DFT results

Calculations on a neutral barium-site vacancy in CuBa4NaC2O10 (space group I-42m, tetragonal) (36-atom cell, from the pure elements) with MACE-MPA-0 (machine-learned potential) yield a formation energy E_f of 6.7 eV.
Calculations on a neutral Sb interstitial in Au5SiSb (space group P4/mmm) (28-atom cell, from the pure elements) with LAK (remark: doubtful: it includes the strain energy of another functional's geometry) yield a formation energy E_f of 4.1 eV.